r2SCAN+rVV10 run on CuAl3P2Se2 [P-4m2] finished: net moment = 0.00 μB per atom
HSE06 run on PON [Cc] finished: calculated band gap = 6.74 eV